First-principles data

antipolar orthorhombic (Pbca) Hf0.5Zr0.5O2, clamped to the polar phase's (011) plane at +2% biaxial strain, in its own lowest orientation, one quasi-random Hf16Zr16O64 cell
functional: HSE06 on r2SCAN+rVV10 geometries
remark: not checked against measurements
computed energy gap: 5.54 eV